Simulation summary

ordered IrIn<sub>0.2</sub>Al<sub>0.8</sub> (space group P4/mmm) | r2SCAN meta-GGA | V/N: 14.1 Å^3/atom
Co3NiGeSi3 (space group R3) | PET-OMat-S (machine-learned potential) | ΔH<sub>f</sub>: -0.46 eV/atom
Cu3N (space group Pm-3m), +2.25% biaxial strain in the (001) plane, other dimensions held | r2SCAN meta-GGA | total energy per atom referenced to zero strain: 12.95 meV/atom | avg. in-plane stress (+ = tension): 6.368 GPa
MoMnIrGe (space group Imm2) | r2SCAN meta-GGA (remark: doubtful) | calculated E<sub>g</sub>: 0.00 eV
Y<sub>2</sub>PdGa (space group Amm2) | SCAN | ΔH<sub>f</sub>: -0.88 eV/atom
RbNaZnS2 (space group C2/c) | r2SCAN+D4+SOC | ΔH<sub>f</sub>: -1.24 eV/atom
CsBrF<sub>2</sub> (space group Pnnm), biaxial ε<sub>∥</sub> = +1.5%, (010) plane | r2SCAN+SOC | calculated E<sub>g</sub>: 3.86 eV
LiTcCl<sub>6</sub> (space group C2/m) | r2SCAN+rVV10 | density of states N(E) averaged over approximately E<sub>F</sub> ± 0.2 eV: 1.153 states/eV per atom | arithmetic mean of the Voigt and Reuss shear moduli: 11.50 GPa | polycrystalline Young's modulus (Hill): 29.08 GPa | ν<sub>H</sub>: 0.265
Ag<sub>2</sub>ZnIn<sub>2</sub>Se<sub>4</sub>S (space group Cm) | r2SCAN meta-GGA | calculated E<sub>g</sub>: 0.42 eV
ZrPt<sub>3</sub>S<sub>8</sub> (space group P-3m1) | r2SCAN+D3(BJ) | ΔH<sub>f</sub>: -0.78 eV/atom
BaMgGe (space group P4/nmm) | r2SCAN meta-GGA | mass density: 4.511 g cm⁻³ | mean nearest-neighbour (NN) spacing: 3.051 angstrom | cell parameter a: 4.675 angstrom | unit-cell edge length c: 7.892 angstrom | mean bond length between the Ge site and its 4 nearest neighbours: 2.842 angstrom; vs observed: density = 4.54 g/cm³ (anti-PbFCl type, directly measured density), a = 4.64, c = 7.92 Å (anti-PbFCl type)
Cu<sub>3</sub>Ir<sub>4</sub>Pb<sub>2</sub> (space group P-3m1) | r2SCAN+SOC | V/N: 15.8 Å^3/atom
Ta2O5 (space group Cmmm), at 6 GPa | HSE06+BSE | binding energy E<sub>b</sub> of the lowest-energy direct exciton: 0.511 eV | real part of the complex refractive index at 589 nm with excitonic effects: 2.355; vs observed: Ta2O5 (phase not stated) at ambient pressure: refractive index = 2.24 (single crystal, at 514.5 nm)
TiAs<sub>2</sub>O<sub>6</sub>Cl<sub>2</sub> (space group P-3) | r2SCAN+D3(BJ) | minimum optical phonon frequency ω<sub>min</sub> at the Γ point (imaginary modes negative): 70.10 cm^-1 | average high-frequency dielectric constant: 3.016 | directionally averaged long-wavelength refractive index: 1.737 | n<sub>e</sub> − n<sub>o</sub>: -0.050
KIBr<sub>2</sub> (space group R-3m) | r2SCAN meta-GGA (remark: doubtful: two programs disagree under PBEsol) | unit-cell edge length c: 12.99 angstrom
BaHfP2O8 (space group P-3m1) | AM05 | calculated min. direct gap: 4.576 eV